Simulation summary

Within OFR2, HfW3C2N2 (R-3m) is found to have an energy of formation of -0.24 eV per atom.
Within r2SCAN, Nb₃Ir₂PdZnIn₂ (Amm2) is found to have an energy of formation of -0.41 eV per atom.
Within HSE06, Ba₄N₂S (Fd3̄m) is found to have an energy of formation of -0.89 eV per atom.
Within BEEF-vdW, Pd₂AgCu₃ (P4/mmm) is found to have an energy of formation of -0.08 eV per atom.
CsGeBiBr₆ (P312) was studied in mBEEF, where its energy of formation equals -1.10 eV per atom.
Hf₅Mn₄Cu (P4/mmm) was studied in N12, where its energy of formation equals -0.22 eV per atom.
Within r²SCAN+rVV10, ZnAt₂ (P6₃mc) is found to have an energy of formation of -0.62 eV per atom.
carbon dioxide (Pnma) (started as Pnma) was studied in LDA (remark: doubtful: it includes the strain energy of another functional's geometry), where its energy of formation equals -1.41 eV per atom.